Computed values

Task: estimate the HSE06 result for ordered W0.5Mo0.5O3 (P4cc, No. 103).
Answer: computed widest gap near the Fermi level 1.935 eV and computed gap between filled and empty levels 1.935 eV

Task: estimate the PBE result for a Zn_{In} center in YSc2InN4 (I-4m2, No. 119) (substituted fraction x = 1/4).
Answer: computed widest gap near the Fermi level 0.670 eV and computed gap between filled and empty levels 0.000 eV

Task: estimate the HSE06@PBE result for a neutral V_{O} center in t-HfO2 (24 atoms per supercell).
Answer: computed widest gap near the Fermi level 3.603 eV and computed gap between filled and empty levels 2.327 eV
When undoped HfO2 (phase not stated) is measured, the band gap is 5.8 eV.

Q: What does PBE give for a Ge_{B} center in NaMgBO3 (C2/c, No. 15) (dopant: Ge, 25%)?
A: The computed widest gap near the Fermi level is 2.567 eV and the computed gap between filled and empty levels is 0.424 eV.

Task: estimate the PBEsol result for Pb4SnSe2Te3 (Cm, No. 8).
Answer: computed widest gap near the Fermi level 0.233 eV and computed gap between filled and empty levels 0.233 eV

Q: What does r²SCAN give for a neutral V_{Ta} center in TaNbO5 (Immm, No. 71) (42 atoms per supercell) (remark: doubtful: the moment doesn't fit the electron count, so bands are partly filled on this k-mesh)?
A: The computed widest gap near the Fermi level is 0.664 eV and the computed gap between filled and empty levels is 0.000 eV.

Task: estimate the HSE06@PBE result for a C_{N} center (next to 2 Ge and 1 Si) in ordered Ge1.5Si1.5N4 (R3, No. 146) (substituted fraction x = 1/16) (remark: doubtful).
Answer: computed widest gap near the Fermi level 2.256 eV

Task: estimate the r²SCANh+D4 result for a Cd_{Ga} center (site 1 of 3) in InGa3Se3S (P3m1, No. 156) (dopant: Cd, 8.33%).
Answer: computed widest gap near the Fermi level 0.699 eV and computed gap between filled and empty levels 0.000 eV

Task: estimate the PBE0 result for Fe substituting for Zn (site 2 of 3) in CdZnO2 (P3m1) (1 in 9) (remark: doubtful: the moment doesn't fit the electron count, so bands are partly filled on this k-mesh).
Answer: computed widest gap near the Fermi level 0.654 eV, computed gap between filled and empty levels 0.000 eV, net spin moment of the cell 4.999 μB and largest spin moment on one atom 4.120 μB

Q: What does r²SCAN give for ordered Ge0.125Si0.875 (P-43m, No. 215)?
A: The computed widest gap near the Fermi level is 0.578 eV and the computed gap between filled and empty levels is 0.578 eV.

Q: What does PBE give for MoSeTe (P-6m2)?
A: The computed widest gap near the Fermi level is 0.572 eV and the computed gap between filled and empty levels is 0.572 eV.

Task: estimate the PBE result for S substituting for N in AlN (Fm-3m) (1 in 27).
Answer: computed widest gap near the Fermi level 3.563 eV and computed gap between filled and empty levels 0.000 eV
Experimentally, undoped AlN (phase not stated) has a band gap of 6.2 eV (extrapolated to 0 K, Varshni fit).